Formula  System  Functional  Magnetic moment [Bohr magnetons per atom]  lab value
rhombohedral bismuth ferrite  under 8 GPa pressure  HSE  0.00  BiFeO3 (perovskite): saturation moment per atom 0.01 μB (in a saturating field, 5 K, weak ferromagnetism of canted antiferromagnet, epitaxial film, SQUID magnetometry)